Relaxed structures from a DFT study of C on In's site at the P core of the 90° Shockley partial in InP (F-43m)

They can include metastable forms and reference structures, such as a clean host or a free molecule. Learned potentials proposed many of the starting structures, and made any amorphous part.

The defect in the dipole's cell (CIn287P288, charge -3), relaxed in r2SCAN:
576
Lattice="20.4103 -20.5032 0.021 22.9027 20.5032 -0.0398 0 0 16.707" pbc="T T T"
P 25.872 -10.651 0.015
In 21.086 -9.829 0.008
In 28.278 -9.811 0.02
P 21.135 -7.27 0.019
P 28.295 -7.266 0.045
In 16.334 -6.404 0.001
In 23.548 -6.403 0.026
P 8.847 -3.812 0.004
P 16.487 -3.849 0.003
P 23.657 -3.849 0.047
In 18.938 -2.992 0.017
P 19.36 -0.457 0.012
P 3.521 -0.437 0.048
P 26.448 -0.43 0.048
In 8.181 0.409 0.031
In 21.77 0.434 0.005
P 22.077 2.983 0.01
P 29.334 2.955 0.017
P 15.002 3.105 -0.005
In 31.837 3.673 0.036
In 17.38 3.9 0.01
In 24.504 3.85 0.01
P 31.877 6.29 -0.003
P 17.441 6.443 0.007
P 24.603 6.413 -0.002
In 12.659 7.251 -0.009
In 19.835 7.28 -0.001
In 27.028 7.258 -0.004
P 12.648 9.786 0.011
P 19.839 9.83 -0.012
P 27.052 9.825 -0.021
In 15.022 10.685 0
In 22.233 10.695 -0.026
In 29.476 10.673 -0.019
P 14.953 13.24 0.004
In 30.69 -6.408 0.077
P 30.73 -3.866 0.109
In 26.056 -2.958 0.068
In 14.546 0.592 0.21
In 33.145 -3.099 0.28
P 33.911 -0.629 0.865
In 12.053 0.598 1.468
P 35.985 -0.643 1.708
P 12.755 -3.72 1.93
P 17.612 -17.512 2.047
In 12.673 -6.302 2.025
In 36.49 -3.154 2.033
In 40.841 0.438 1.991
P 11.422 3.041 2.02
In 35.514 3.693 2.035
In 6.75 3.899 2.031
P 35.496 6.304 2.04
In 9.064 7.286 2.043
P 18.563 13.224 2.035
P 25.806 13.261 2.042
In 20.947 14.093 2.032
In 28.221 14.129 2.048
P 20.778 16.645 1.965
In 23.175 17.506 1.994
P 22.838 20.057 2.016
In 20.017 -16.652 2.069
P 19.906 -14.096 2.08
P 27.081 -14.059 2.075
In 15.014 -13.281 2.077
In 22.311 -13.242 2.09
P 15.031 -10.695 2.082
P 22.284 -10.685 2.096
P 29.447 -10.68 2.102
In 31.858 -9.893 2.112
In 10.213 -9.777 2.092
In 17.458 -9.832 2.093
In 24.685 -9.817 2.107
P 31.839 -7.365 2.132
P 17.516 -7.264 2.106
P 24.718 -7.266 2.117
P 10.23 -7.183 2.087
In 19.945 -6.411 2.112
In 27.12 -6.41 2.128
P 20.085 -3.851 2.131
P 27.206 -3.859 2.146
P 5.212 -3.813 2.079
In 22.509 -2.972 2.139
In 7.637 -2.912 2.128
In 15.289 -2.933 2.073
P 29.964 -0.478 2.078
P 15.906 -0.444 2.133
P 22.865 -0.428 2.135
In 4.775 0.432 2.114
In 18.284 0.418 2.132
In 25.288 0.457 2.116
P 4.387 2.979 2.06
P 18.51 2.976 2.098
P 25.69 2.999 2.112
In 20.908 3.844 2.106
In 28.157 3.831 2.112
In 13.787 3.941 2.06
P 21.008 6.403 2.089
P 28.234 6.403 2.092
P 13.841 6.472 2.099
In 30.684 7.206 2.09
In 16.242 7.281 2.087
In 23.411 7.274 2.087
P 16.23 9.827 2.081
P 23.435 9.837 2.066
P 30.706 9.803 2.067
In 18.623 10.673 2.067
In 25.846 10.696 2.065
In 34.221 -6.534 2.192
In 29.605 -3.019 2.186
P 7.231 -0.373 2.248
P 33.01 2.859 2.206
P 34.151 -4.01 2.394
In 32.312 0.377 2.606
P 12.316 -0.417 3.861
In 37.094 0.417 3.912
P 39.585 -0.438 4.015
P 13.864 -7.183 4.149
P 37.705 -3.913 4.127
In 11.641 -2.883 4.087
In 1.13 0.433 4.122
In 28.835 0.421 4.145
P 14.921 2.972 4.135
P 36.847 2.967 4.098
P 7.87 3.107 4.143
In 39.277 3.832 4.092
In 10.262 3.942 4.12
P 10.254 6.482 4.135
In 34.304 7.226 4.137
In 29.501 10.734 4.142
P 22.165 13.239 4.12
P 29.504 13.32 4.131
In 17.391 14.042 4.146
In 24.565 14.096 4.125
P 24.412 16.651 4.091
In 19.631 17.523 4.076
P 21.222 -17.517 4.156
In 23.62 -16.658 4.172
P 16.274 -14.105 4.159
P 23.506 -14.103 4.178
In 18.691 -13.248 4.169
In 25.9 -13.245 4.181
P 11.42 -10.681 4.176
P 18.679 -10.686 4.177
P 25.856 -10.695 4.192
In 28.254 -9.86 4.196
In 13.833 -9.772 4.162
In 21.093 -9.828 4.187
P 21.146 -7.27 4.196
P 28.252 -7.325 4.213
In 30.67 -6.581 4.232
In 16.317 -6.368 4.194
In 23.555 -6.397 4.207
In 9.027 -6.236 4.175
P 30.625 -4.066 4.247
P 16.437 -3.804 4.212
P 23.692 -3.843 4.221
P 9.059 -3.627 4.187
In 3.917 -2.991 4.153
In 18.911 -2.97 4.225
In 26.102 -2.975 4.243
P 3.536 -0.445 4.159
P 26.433 -0.429 4.211
In 14.714 0.4 4.207
P 22.083 2.988 4.201
P 29.352 2.953 4.219
In 17.312 3.832 4.173
In 24.506 3.86 4.202
P 31.875 6.347 4.213
P 17.405 6.391 4.173
P 24.613 6.427 4.179
In 19.803 7.25 4.17
In 12.653 7.291 4.186
In 27.037 7.284 4.178
P 12.641 9.825 4.196
P 19.823 9.805 4.15
P 27.076 9.858 4.154
In 15.054 10.609 4.198
In 22.217 10.681 4.15
P 15.031 13.138 4.221
P 19.336 -0.434 4.28
In 21.762 0.437 4.258
In 31.857 3.754 4.302
In 8.353 0.589 4.38
In 32.923 -3.121 4.479
P 32.252 -0.637 5.104
In 10.838 0.591 5.656
P 30.216 -0.612 6.04
P 36.156 -0.504 6.045
In 40.829 0.435 6.104
P 17.601 -17.513 6.225
In 20.013 -16.659 6.245
P 15.06 -10.651 6.246
P 5.186 -3.841 6.237
In 36.512 -3.052 6.206
P 4.376 2.987 6.249
P 11.426 3.039 6.185
In 35.633 3.831 6.236
In 13.818 3.86 6.238
P 35.558 6.404 6.226
In 9.066 7.288 6.237
P 23.427 9.837 6.243
P 30.697 9.86 6.239
In 18.635 10.641 6.245
In 25.841 10.689 6.241
P 18.604 13.186 6.216
P 25.792 13.251 6.218
In 20.971 14.097 6.211
In 28.21 14.106 6.216
P 20.832 16.654 6.175
In 23.214 17.523 6.19
P 22.861 20.076 6.168
P 19.907 -14.098 6.259
P 27.081 -14.06 6.284
In 15.068 -13.224 6.251
In 22.313 -13.243 6.269
P 22.287 -10.684 6.277
P 29.454 -10.673 6.285
In 31.861 -9.862 6.313
In 10.216 -9.76 6.26
In 17.486 -9.81 6.266
In 24.687 -9.814 6.28
P 24.727 -7.263 6.296
P 31.853 -7.331 6.339
P 10.23 -7.17 6.263
P 17.546 -7.249 6.267
In 34.254 -6.53 6.328
In 19.975 -6.396 6.29
In 27.135 -6.427 6.311
In 12.671 -6.296 6.259
P 27.221 -3.878 6.339
P 20.144 -3.842 6.298
P 12.738 -3.711 6.272
In 29.626 -3.106 6.348
In 22.587 -2.974 6.338
In 7.6 -2.92 6.251
In 15.247 -2.912 6.317
P 6.984 -0.43 6.313
P 22.973 -0.432 6.321
In 4.614 0.427 6.286
In 18.106 0.438 6.347
P 18.478 2.984 6.274
P 25.7 3.003 6.295
In 20.888 3.847 6.278
In 28.153 3.838 6.298
In 6.75 3.893 6.258
P 13.831 6.415 6.258
P 20.995 6.409 6.265
P 28.236 6.413 6.268
In 16.232 7.237 6.27
In 23.402 7.275 6.262
In 30.664 7.282 6.273
P 16.246 9.778 6.281
P 34.21 -4.002 6.44
P 15.646 -0.374 6.437
In 25.4 0.449 6.351
P 33.224 2.93 6.378
In 33.87 0.435 6.772
P 10.568 -0.432 8.034
In 37.374 0.406 8.086
P 39.766 -0.448 8.231
P 21.213 -17.515 8.339
P 16.289 -14.083 8.341
In 13.848 -9.79 8.341
P 13.902 -7.218 8.323
P 37.705 -3.945 8.275
In 3.951 -2.976 8.34
In 11.263 -2.901 8.261
In 1.099 0.431 8.338
P 36.881 2.945 8.307
P 7.927 2.988 8.325
P 29.431 2.969 8.346
In 10.288 3.903 8.285
In 39.281 3.852 8.29
P 10.251 6.449 8.319
P 31.886 6.396 8.343
In 12.652 7.264 8.345
In 34.308 7.267 8.317
P 19.837 9.836 8.346
P 27.051 9.83 8.335
In 22.231 10.701 8.333
In 29.473 10.686 8.34
P 22.174 13.259 8.314
P 29.435 13.253 8.317
In 17.397 14.021 8.294
In 24.577 14.111 8.311
P 24.443 16.667 8.288
In 19.628 17.497 8.275
In 23.608 -16.651 8.354
P 23.514 -14.09 8.359
In 18.705 -13.231 8.351
In 25.897 -13.186 8.356
P 18.693 -10.665 8.359
P 11.423 -10.647 8.352
P 25.885 -10.639 8.368
In 21.11 -9.808 8.369
In 28.29 -9.793 8.372
P 21.175 -7.247 8.381
P 28.328 -7.247 8.396
In 8.947 -6.364 8.356
In 16.345 -6.388 8.358
In 23.594 -6.376 8.399
In 30.732 -6.395 8.431
P 8.842 -3.808 8.358
P 16.495 -3.835 8.36
P 23.798 -3.82 8.423
P 30.846 -3.849 8.448
In 18.946 -2.979 8.378
P 3.527 -0.435 8.41
P 19.371 -0.443 8.373
P 26.722 -0.423 8.352
In 8.177 0.411 8.387
In 21.785 0.444 8.382
In 29.267 0.398 8.398
P 22.075 2.996 8.368
P 14.998 3.107 8.35
In 31.914 3.805 8.439
In 17.375 3.906 8.368
In 24.501 3.864 8.376
P 17.438 6.447 8.368
P 24.602 6.425 8.355
In 19.83 7.287 8.356
In 27.031 7.262 8.359
P 12.645 9.801 8.368
In 15.048 10.615 8.37
P 15.029 13.142 8.382
In 26.252 -2.955 8.492
In 14.537 0.596 8.568
In 33.297 -3.145 8.663
P 33.963 -0.628 9.135
In 12.047 0.599 9.826
P 36.041 -0.704 9.947
P 12.752 -3.714 10.283
P 17.618 -17.504 10.413
In 20.022 -16.644 10.43
P 19.919 -14.085 10.439
P 27.087 -14.045 10.43
In 15.04 -13.246 10.431
In 22.324 -13.225 10.447
P 15.052 -10.664 10.434
In 17.477 -9.811 10.447
P 10.231 -7.172 10.443
In 12.673 -6.295 10.379
P 5.212 -3.812 10.443
In 36.409 -3.254 10.358
In 15.283 -2.926 10.424
In 25.451 0.439 10.425
In 40.822 0.442 10.371
P 4.39 2.987 10.417
P 11.419 3.042 10.376
P 25.725 2.997 10.444
In 35.505 3.766 10.381
In 6.752 3.911 10.387
In 13.783 3.945 10.414
P 21.005 6.415 10.446
P 28.253 6.383 10.435
P 35.531 6.365 10.386
P 13.839 6.475 10.45
In 9.068 7.309 10.402
In 23.41 7.281 10.445
P 23.434 9.843 10.425
P 30.707 9.822 10.427
In 18.627 10.672 10.435
In 25.846 10.699 10.423
P 18.569 13.217 10.419
P 25.805 13.264 10.404
In 20.949 14.095 10.403
In 28.222 14.129 10.411
P 20.818 16.649 10.378
In 23.201 17.516 10.377
P 22.829 20.064 10.379
P 22.313 -10.665 10.454
P 29.461 -10.654 10.456
In 10.216 -9.765 10.452
In 24.716 -9.788 10.465
In 31.866 -9.842 10.472
P 31.888 -7.316 10.493
P 17.536 -7.244 10.459
P 24.788 -7.233 10.479
In 19.966 -6.392 10.463
In 27.199 -6.356 10.498
In 34.274 -6.422 10.469
P 20.125 -3.833 10.474
In 22.561 -2.958 10.471
In 7.636 -2.911 10.486
P 15.903 -0.439 10.485
P 22.979 -0.418 10.455
P 30.343 -0.44 10.529
In 4.775 0.438 10.476
In 18.277 0.429 10.484
P 33.093 2.874 10.486
P 18.507 2.986 10.455
In 28.201 3.799 10.459
In 20.904 3.857 10.46
In 30.692 7.229 10.459
In 16.243 7.272 10.458
P 16.239 9.812 10.47
P 27.483 -3.817 10.566
P 7.23 -0.372 10.606
In 29.982 -2.956 10.677
P 34.085 -3.978 10.868
In 32.862 0.28 11.336
P 12.315 -0.418 12.216
In 36.945 0.396 12.2
In 11.641 -2.883 12.443
P 39.5 -0.427 12.363
P 36.821 2.957 12.433
In 39.249 3.817 12.449
P 21.229 -17.508 12.516
In 23.627 -16.642 12.528
P 16.27 -14.113 12.512
P 23.523 -14.083 12.533
In 18.686 -13.251 12.524
In 25.919 -13.208 12.534
P 11.422 -10.684 12.531
P 18.684 -10.686 12.529
P 25.905 -10.65 12.548
In 13.832 -9.772 12.515
In 21.099 -9.824 12.538
In 28.306 -9.775 12.55
P 21.163 -7.265 12.544
P 13.864 -7.182 12.501
In 16.316 -6.365 12.541
In 9.027 -6.238 12.535
P 37.662 -3.913 12.478
P 9.06 -3.629 12.544
In 3.92 -2.988 12.52
In 39.989 -2.96 12.461
P 3.526 -0.443 12.516
P 26.541 -0.427 12.545
In 1.117 0.438 12.486
P 14.921 2.973 12.487
P 22.093 2.989 12.539
P 7.871 3.11 12.496
In 17.311 3.834 12.534
In 24.523 3.85 12.535
In 10.262 3.948 12.474
P 17.406 6.392 12.544
P 24.621 6.419 12.523
P 10.255 6.487 12.487
In 34.304 7.221 12.488
In 12.654 7.298 12.536
In 19.803 7.253 12.533
In 27.048 7.271 12.516
P 12.64 9.83 12.545
P 19.822 9.808 12.52
P 27.08 9.848 12.504
In 22.217 10.681 12.512
In 29.505 10.725 12.509
P 22.163 13.238 12.489
P 29.506 13.313 12.492
In 17.356 14.049 12.513
In 24.563 14.097 12.488
P 24.418 16.653 12.472
P 28.375 -7.22 12.58
In 23.574 -6.387 12.551
In 30.817 -6.431 12.621
P 16.437 -3.801 12.555
P 23.732 -3.835 12.55
In 18.91 -2.965 12.552
In 26.154 -2.963 12.553
P 19.359 -0.432 12.609
In 14.712 0.401 12.561
In 21.795 0.435 12.556
In 29.019 0.351 12.564
P 29.379 2.929 12.562
In 31.887 3.703 12.574
P 31.887 6.318 12.558
In 15.04 10.654 12.56
P 14.987 13.179 12.564
In 8.356 0.592 12.735
P 31.06 -3.88 12.893
C 32.538 -3.078 13.632
P 32.265 -1.365 13.579
In 10.839 0.593 14.01
In 36.262 -3.035 14.417
P 36.12 -0.483 14.425
In 40.764 0.42 14.448
P 11.429 3.041 14.537
P 20.792 16.658 14.53
P 22.817 20.079 14.519
P 17.585 -17.521 14.58
In 19.998 -16.666 14.599
P 19.9 -14.105 14.613
P 27.079 -14.06 14.636
In 15.033 -13.263 14.597
In 22.308 -13.248 14.621
P 15.042 -10.682 14.597
P 22.286 -10.689 14.629
P 29.446 -10.675 14.639
In 10.215 -9.777 14.616
In 17.468 -9.829 14.613
In 24.686 -9.818 14.628
P 17.531 -7.265 14.614
P 24.726 -7.27 14.644
P 10.23 -7.184 14.619
In 19.959 -6.408 14.628
In 34.159 -6.426 14.627
In 12.67 -6.304 14.613
P 20.115 -3.853 14.627
P 33.83 -3.861 14.631
P 5.192 -3.844 14.596
P 12.741 -3.718 14.624
In 22.548 -2.977 14.634
In 7.604 -2.921 14.608
P 30.142 -0.558 14.646
P 22.947 -0.439 14.639
In 4.616 0.428 14.636
In 25.371 0.442 14.627
P 4.378 2.987 14.601
P 18.485 2.975 14.625
P 25.702 2.995 14.632
In 35.553 3.734 14.569
In 20.897 3.836 14.622
In 28.16 3.834 14.62
In 6.75 3.895 14.611
In 13.821 3.861 14.59
P 35.527 6.332 14.573
P 13.833 6.415 14.606
P 21.002 6.398 14.617
P 28.236 6.407 14.614
In 30.677 7.231 14.624
In 9.061 7.287 14.587
In 16.226 7.259 14.631
In 23.41 7.263 14.609
P 16.231 9.806 14.641
P 23.432 9.826 14.596
P 30.703 9.821 14.6
In 18.625 10.655 14.607
In 25.844 10.68 14.59
P 18.575 13.2 14.587
P 25.797 13.242 14.572
In 20.947 14.101 14.567
In 28.211 14.103 14.573
In 23.18 17.527 14.551
In 31.855 -9.892 14.666
P 31.83 -7.372 14.728
In 27.133 -6.427 14.654
P 27.154 -3.888 14.693
In 29.512 -3.014 14.734
In 15.25 -2.915 14.665
P 6.986 -0.431 14.665
In 18.12 0.43 14.682
P 33.154 2.76 14.694
P 15.655 -0.378 14.784
In 33.713 0.204 15.002
P 10.571 -0.434 16.386
P 37.526 -3.913 16.543
In 37.316 0.379 16.479
In 39.916 -3.021 16.606
In 11.268 -2.904 16.614
P 39.716 -0.457 16.598
In 28.908 0.401 16.636
In 39.255 3.835 16.639
In 10.29 3.901 16.636
In 17.349 14.055 16.65
P 24.437 16.662 16.629
P 21.21 -17.521 16.687
In 23.605 -16.657 16.705
P 16.265 -14.103 16.692
P 23.507 -14.098 16.71
In 18.684 -13.248 16.701
In 25.89 -13.197 16.71
P 11.41 -10.694 16.706
P 18.67 -10.684 16.708
In 13.833 -9.818 16.691
P 13.892 -7.241 16.676
In 8.949 -6.37 16.708
In 3.945 -2.976 16.688
In 1.091 0.425 16.675
P 36.848 2.919 16.651
P 7.93 2.986 16.676
P 10.253 6.447 16.667
In 34.289 7.209 16.661
P 29.439 13.242 16.669
P 22.172 13.252 16.655
In 24.574 14.105 16.657
